First-principles data

Dy4B6O15 (C2/c) by r²SCAN → C11 317 GPa, C12 103 GPa, C13 124 GPa, C22 321 GPa, C23 113 GPa, C33 245 GPa
Ge2AsS2 (C2/m) by r2SCAN+rVV10 (remark: elastically unstable) → C11 27.1 GPa, C12 15.1 GPa, C13 11.0 GPa, C22 118 GPa, C23 26.4 GPa, C33 35.3 GPa
FeRh4In3 (P4/mmm) by r²SCAN → C11 268 GPa, C12 120 GPa, C13 157 GPa, C33 221 GPa, C44 94.7 GPa, C66 86.0 GPa
Ca2FeSi2 (C2/m) by r²SCAN → C11 88.6 GPa, C12 40.2 GPa, C13 30.9 GPa, C22 132 GPa, C23 27.5 GPa, C33 139 GPa
Li2UMo2O10 (P-1) by r²SCAN → C24 -5.3 GPa, C25 -3.2 GPa, C26 3.1 GPa, C34 -7.6 GPa, C35 -2.4 GPa, C36 5.3 GPa
AgNiAuF6 (P-31c) by r2SCAN+U → C11 100 GPa, C12 73.0 GPa, C13 46.3 GPa, C33 45.5 GPa, C44 17.5 GPa, C15 5.0 GPa
Sr2Ni3CuGe4 (P-4m2) by r²SCAN → C11 166 GPa, C12 40.4 GPa, C13 70.9 GPa, C33 132 GPa, C44 53.7 GPa, C66 31.2 GPa
Ag4Au5Ga (P-1) by r²SCAN → C44 22.0 GPa, C55 20.2 GPa, C66 14.1 GPa, C14 7.0 GPa, C15 7.9 GPa, C16 -4.7 GPa